C at the (11-24)[1-100] symmetric tilt grain boundary in hcp Ru, interstitial, 3.1 solute atoms per nm²
functional: r2SCAN
d_min(C-Ru): 1.95 Å
Bader charge of the C solute: -0.76 e
dilation normal to the GB plane relative to the clean GB: 0.13 Å

interstitial C at the Σ9 (221)[1-10] symmetric tilt grain boundary in CsCl-type RuAl, 3.75 solute atoms per nm²
functional: r2SCAN
remark: the solute changed the boundary's structure
d_min(C-Ru): 2.01 Å
d_min(C-Al): 2.08 Å
Bader charge of the C solute: -1.20 e
dilation normal to the GB plane relative to the clean GB: 0.28 Å